Simulation summary

Calculations on zinc blende Al0.67Sc0.33N with Zn on 2.08% of the cation sites and O on 2.08% of the anion sites (stress-free, one quasi-random Al31Sc16ZnN47O cell) with r2SCAN+rVV10 yield an effective coordination number of N of 3.8, a mean bond length of N of 1.950 Å, an effective coordination number of O of 3.3 and a mean bond length of O of 1.974 Å.

With HSE06 ΔSCF on r2SCAN+rVV10 geometries, we obtain for a surface N atom (bonded to 2 Si, and to C of the adsorbate; 0.3 Å below the adsorbate-free surface's top heavy atom; one of 2 alike) beside intact adsorbed Mo(CO)6 on adsorbate-free β-Si3N4(0001) (coverage 0.67 per nm²) (remark: its lab check passed, but had no case like this; the surface is metastable, as it has a lower form; at best metastable, as a reacted form is lower) a core-level N 1s binding energy (from the vacuum level of the adsorbate-free surface, calibrated to one measured line) of 403.99 eV and a core-level N 1s binding-energy shift (relative to the substrate's own line) of 1.34 eV.

Calculations on the aqueous cleavage of the Al-O bond of Al(OH)2(H2O)-OAl(OH)2(H2O) (a cluster model of Al2O3) by H2PO4⁻ (3 further explicit waters, etchant at 1 mol/L, a path on which the metal first binds the new group) with LC-ωPBE-D3(BJ)/SMD//B3LYP-D4 (remark: this method missed its lab check; the metal has fewer neighbors than in many solids, so may react far more easily than its film; the metal may hold too few waters; ωB97M-V's barriers on metals are below measured ones; forms with a further bridge, which can be much lower, were left out) yield a Gibbs energy barrier at 25 °C (largest rise from the reactants or any minimum reached first) of 32.1 kJ/mol and a log10 of the Eyring rate per bond in s⁻¹ (25 °C, 1 mol/L of etchant) of 7.2.

With RPBE//rev-vdW-DF2, we obtain for the reaction Zr(CH3)Cl3* + H* → ZrCl3* + CH4* on Al-terminated D023-ZrAl3(110) (remark: this method puts whole depositions too far uphill) a reaction energy (each species adsorbed separately) of -0.03 eV.